First-principles data

[harmonic transition-state theory on optB88-vdW//rev-vdW-DF2] the reaction Al(C2H5)2(dmap)* → Al(C2H5)2* + dmap* on Al-terminated θ-CuAl2(001), dmap: 1-dimethylamino-2-propoxide (remark: the same calculation in rev-vdW-DF2 missed its lab check on barriers; the barrier may be too low, as DFT didn't follow the whole path; the barrier may be far too high, as the path may not begin at the reactant's lowest pose; an earlier saddle may be higher): lg(k_fwd/s⁻¹) at 200 °C = -1.9, lg(k_fwd/s⁻¹) at 300 °C = 0.7, lg(k_fwd/s⁻¹) at 400 °C = 2.5, lg(k_rev/s⁻¹) at 300 °C, site-normalised, unit coverages = 3.2, log10 of the reactive sticking coefficient at 300 °C = -1.8
[RPBE ΔSCF on r²SCAN+rVV10 geometries] clean CoSi2(111) with the surface stacking sequence Si/Co/Si, C atom (bonded to 3 H and Si; one of 2 alike) of intact adsorbed SiMe2(NMe2)2, adsorption density 0.91 nm⁻² (remark: not checked against measurements; the hole is probably overscreened in this small cell): C 1s XPS chemical shift vs. C bonded to 3 H and Si in BDMADMS vapor with the adsorbate-free surface's work function added = 0.47 eV
[HSE06] B-Ta2O5 (space group C2/c), As on O's site, on the 8f site with 2 Ta neighbours at a mean 1.92 Å (remark: a further charge may be stable; not checked against measurements): most positive stable charge = 5 e, lower end of the stable charge-state range = -1 e
[r²SCAN+rVV10] 4-layer stack of InSe in AbbA BccB AbbA BaaB stacking, stacking notation starts at the bottom, capitals mark anions: van der Waals gap between the facing atomic planes of layers 1 and 2 from the bottom = 3.122 angstrom, van der Waals gap between the facing atomic planes of layers 2 and 3 from the bottom = 3.114 angstrom, van der Waals gap between the facing atomic planes of layers 3 and 4 from the bottom = 3.166 angstrom
[ωB97M-V/C-PCM//B3LYP-D4] aqueous cleavage of the Si-Si bond of SiH3-SiH3 (a cluster model of silicon) by F⁻ with NH4⁺, associative reaction path, 1 M etchant as a preformed complex, 3 added explicit waters (remark: this method missed its lab check): ΔG(separated reactants → product complex) at 25 °C = -43.5 kJ mol⁻¹
[LAK on r²SCAN geometries] amorphous In-Ga-Zn oxide (In:Ga:Zn = 1:1:4), O atom (bonded to 2 Ga and 2 Zn; 3.95 Å from the defect) at interstitial H (charge -1; as a hydroxyl; nearest metals Ga at 2.5 Å, Zn at 2.6 Å, Zn at 2.6 Å, In at 2.6 Å and Zn at 2.7 Å) (remark: such values missed their lab check; a learned potential made the glass; it may ionize in a larger cell; metals trap two of the electrons, and in HSE06 such forms are almost never as stable as charge +1): oxygen-17 quadrupolar coupling C_Q = 2.66 MHz
[r²SCAN+rVV10] amorphous organosilicate dielectric (SiCOH) averaging 0.67 methyl groups per silicon atom (simulated as Si27C18O45H54), reaction Si-O + H2O → Si-OH + H-O of one molecule with one Si-O bond, for one representative 1.62 Å Si–O bond, attacked Si coordinated by 3 O and 1 C, leaving O by 2 Si, Si–O–Si angle 150° (remark: barely checked against measurements; the glass is a bond-switching model; probably about 0.2 eV too low, to judge by coupled cluster on molecules): transition-state energy relative to the gas-phase molecule and pristine glass = 1.46 eV, reaction barrier measured from the molecule's most stable state beside the bond = 1.81 eV
[PBEsol ΔSCF on r²SCAN+rVV10 geometries] amorphous Al2O3 with 7.2 OH per nm², Ti atom (bonded to 4 F, and to 3 O of the surface) of intact adsorbed TiF4, coverage 0.90 per nm² (remark: its lab check passed, but had no case like this; one small patch, and a learned potential made the glass; the surface is metastable, as it has a lower form; partly dissociated, with a bond stretched by over 18%; its calibration, in a metal, may not carry over; a bond of the surface opens; less sure, as electrons probably drifted into a level that the hole pulls down; less sure for a transition metal in a compound): titanium 2p3/2 ionisation energy referred to the adsorbate-free surface's vacuum level after calibration against a single measured line = 463.60 eV
[r²SCAN with HSE06 band edges] ScAl7N8 (space group Cm), interstitial Ru, an ordered alloy (remark: a lower state may be missing; not converged with the cell's size; less sure for a partly filled d or f shell; a charge may not be stable; the host's gap may be too narrow): ε(0/-1) − Ev = 3.64 eV, Ec − ε(0/-1) = 1.71 eV
[r²SCAN ΔSCF on r²SCAN+rVV10 geometries] amorphous SiO2 with 4.1 OH per nm², O atom (in a molecule with no bond to the surface; bonded to C; one of 2 alike) of intact adsorbed CoCp(CO)2, coverage 0.69 per nm² (remark: not checked against measurements; one small patch, and a learned potential made the glass; the surface is metastable, as it has a lower form): core-level O 1s binding-energy shift (relative to O bonded to C in gaseous CoCp(CO)2) = -0.27 eV, initial-state part of the O 1s shift (relative to O bonded to C in gaseous CoCp(CO)2) = 0.37 eV, final-state (screening) part of the O 1s shift (relative to O bonded to C in gaseous CoCp(CO)2) = -0.64 eV
[r²SCAN+rVV10] isolated Ru adatom on 2 ML of pseudomorphic Ni on Cu(100) (remark: not checked against measurements; the added element's arrangement is assumed): surface migration energy by the hopping mechanism, easiest direction = 0.826 eV, exchange-mechanism migration barrier of the adatom at the surface = 0.872 eV
[scalar-relativistic ωB97M-V] Kr–Au pair (neutral atoms, isolated), lowest-lying state found, measured from the free-atom dissociation limit (remark: not checked against measurements): energy relative to the separated atoms at R = 0.35 Å = 9699.5 eV, energy relative to the separated atoms at R = 0.4 Å = 6691.6 eV, energy relative to the separated atoms at R = 0.45 Å = 4717.6 eV, energy relative to the separated atoms at R = 0.5 Å = 3353.8 eV, energy relative to the separated atoms at R = 0.6 Å = 1789.2 eV, energy relative to the separated atoms at R = 0.7 Å = 1036.2 eV
[ωB97X-D3(BJ)] gaseous Sn(SiH3)2⁺, doublet, rearranged, cation of: bis(silyl)tin: minimum Sn-Si distance = 2.999 angstrom
[scalar-relativistic MP2] Mo–Ag pair (neutral atoms, isolated), spin-polarized (unrestricted), lowest state found (remark: unlike r2SCAN's): difference between the numbers of majority- and minority-spin electrons at 0.7 Å = 5, difference between the numbers of majority- and minority-spin electrons at 0.9 Å = 5, difference between the numbers of majority- and minority-spin electrons at 1.2 Å = 1, difference between the numbers of majority- and minority-spin electrons at 1.3 Å = 1, difference between the numbers of majority- and minority-spin electrons at 1.4 Å = 1
[transition-state theory on optB88-vdW//r²SCAN+rVV10 (no better than guessing on published processes)] Cu2O(100) representing native copper oxide (bridging OH density 5.6 nm⁻²) versus methyl-functionalized a-SiO2 representing SiOCH (Si-CH3 density 2.8 nm⁻², OH density 1.4 nm⁻²), initial uptake of bis(ethylcyclopentadienyl)ruthenium after the inhibitor acetylacetone (enol) (100 Pa; a layer with a one-molecule gap in each cell wherever it stays), precursor pressure at the surface 10 Pa (remark: r2SCAN+rVV10 missed its lab check on sticking probabilities; first steps on ideal surfaces, not a film's selectivity; one patch of a glass that a learned potential made; the limits are for a further step that takes 1 s or no time; the slab may have a lower form; this approach missed its lab check on selectivity; uptake on SiOCH may be too high; uptake on oxidised Cu may be too low): lower limit of log10 of the uptake rate on oxidised Cu over that on SiOCH at 150 °C = 4.7, log10 of the oxidized-Cu/SiOCH uptake rate ratio, upper limit, at 150 °C = 8.4
[RPBE//rev-vdW-DF2] the reaction MoCpN* → MoN* + (Cp)* on Mo(111) (remark: this method puts whole depositions too far uphill): reaction energy with each species adsorbed separately = 0.49 eV
[harmonic transition-state theory on RPBE//rev-vdW-DF2] elementary step CHNH* + * → CNH* + H* on Co(0001): lg(k_fwd/s⁻¹) at 200 °C = 7.2, lg(k_fwd/s⁻¹) at 300 °C = 8.3, lg(k_fwd/s⁻¹) at 400 °C = 9.1, lg(k_rev/s⁻¹) at 300 °C, site-normalised, unit coverages = 5.1
[ωB97M-V without VV10//ωB97X-D3(BJ)] gaseous TiCl3I, name: trichloroiodotitanium (remark: not checked against measurements): mean static electronic polarisability = 17.2 Å³
[DD-r²SCAN] sinoite (disilicon dinitride oxide), Si-site vacancy (V_Si), spin-polarized, total moment 1 μB at charge state -1 and 0 μB at charge state -2, not the lowest-energy structure but a metastable one at charge state -2 (remark: one charge is never the lowest (negative U)): ε(-1/-2) − Ev = 3.49 eV, Ec − ε(-1/-2) = 4.55 eV
[RPBE] α-titanium, Zn-vacancy complex (Zn_Ti–V_Ti), in the energetically most favorable arrangement on its migration route (remark: a rival form or path lies close; the same calculation in PBEsol missed its lab check): lowest principal value of the force dipole tensor (positive when it dilates the crystal) = -7.8 eV, intermediate eigenvalue of the elastic dipole tensor (positive for lattice expansion) = -6.4 eV, highest principal component of the elastic dipole tensor, P_max (positive for expansion of the host) = -4.7 eV
[HSE06] regular Si-Si bond with added H near the interface of SiO2 on Si(001), z = 0.2 Å into amorphous SiO2, with z = 0 at interface 2 (remark: one site in one model; the passivant doesn't stay bonded at the defect; the defect moves or rebonds away from this site; not checked against measurements): binding energy ΔEb at EF − EV(Si) = 0 (reference: H interstitial 7.1 Å into the Si, positive for a bound state) = 0.52 eV, binding energy relative to interstitial H at a depth of 7.1 Å in the Si (positive if bound) with the Fermi level at Si midgap = 0.52 eV
[HSE06-D3(BJ)//r²SCAN+rVV10] 4H-polytype SiC(000-1) covered by H, reaction H* + H* → H2(g) (recombinative desorption) at two neighbouring top atoms (C-H and C-H), periodic surface cell, 0.98 nm² (remark: not checked against measurements): reaction energy to the separated products = 4.39 eV
[optB88-vdW//rev-vdW-DF2] adsorbed layer of C atoms on Si-terminated NbSi2(10-12), cell cross-section 1.53 nm^2 (remark: not checked against measurements; the surface itself rearranges): E_form per adsorbate (mean, 2.0 nm⁻², reference states CH4(g), H2(g)) = 1.79 eV, E_form per adsorbate (mean, 3.9 nm⁻², reference states CH4(g), H2(g)) = 1.97 eV, E_form per adsorbate (mean, 10.4 nm⁻², reference states CH4(g), H2(g)) = 2.14 eV
[LAK on r²SCAN geometries] amorphous gallium zinc oxide with an atomic Ga:Zn ratio of 5:1, O atom (bonded to 3 Ga; 2.78 Å from the defect) at interstitial H (charge -1; as H on metal; nearest metals Ga at 1.7 Å, Ga at 2.0 Å, Ga at 2.5 Å, Zn at 2.9 Å and Ga at 3.1 Å) (remark: such values missed their lab check; a learned potential made the glass; usually not the lowest form at this charge): oxygen-17 quadrupolar coupling C_Q = 5.86 MHz